{"compound": "B2NP", "space_group": "#122", "system": "+2% uniaxial strain along [100], other dimensions held", "method": "M06-SX", "computed smallest direct gap [eV]": 3.222}
{"compound": "Hf2Sn", "space_group": "#139", "method": "HISS", "density of states within about 0.2 eV of the Fermi level [states/eV per atom]": 0.267, "mean Fermi velocity [10⁵ m/s]": 4.846, "shear modulus (Hill average) [GPa]": 63.39, "Young's modulus (Hill average) [GPa]": 162.7, "elastic constant C11 [GPa]": 172.0, "elastic constant C12 [GPa]": 128.0}
{"compound": "Ba2FeO6W double perovskite", "space_group": "#225", "method": "LDA", "computed band gap [eV]": 0.0}
{"compound": "Au2CuIn2Sb", "space_group": "#115", "method": "SevenNet-l3i5 (machine-learned potential)", "bulk modulus [GPa]": 69}
{"compound": "Si3Sn", "space_group": "#156", "method": "PBEsol", "density of states within about 0.4 eV of the Fermi level [states/eV per atom]": 0.125}
{"compound": "Ru4RhAg", "space_group": "P-6m2", "method": "r2SCAN", "density [g/cm³]": 12.02, "mean distance to the nearest neighbour [Å]": 2.609, "lattice constant a [Å]": 2.717, "lattice constant c [Å]": 13.29, "mean distance from the Ag site to its 12 nearest neighbours [Å]": 2.809}
{"compound": "La2NiPtZn", "space_group": "#8", "method": "AM05", "remark": "doubtful: it includes the strain energy of another functional's geometry", "energy of mixing from La2Ni2Zn and La2Pt2Zn in the Immm structure [meV/atom]": -6.279}
{"compound": "Mg2RuSc2", "space_group": "#139", "method": "r2SCAN", "remark": "without LO-TO splitting", "highest zone-center phonon [cm⁻¹]": 301}
{"compound": "NaPt2S3", "space_group": "#166", "method": "HSE06", "remark": "without LO-TO splitting", "highest zone-center phonon [cm⁻¹]": 367}
{"compound": "Mg3SSeTe", "space_group": "Imm2", "method": "HSE06", "computed band gap [eV]": 2.8}
{"compound": "NbS2Ta", "space_group": "#162", "method": "PBEsol", "volume [Å³ per atom]": 15}
{"compound": "Sr2Se3S3", "space_group": "P1", "method": "mTASK", "computed band gap [eV]": 1.9}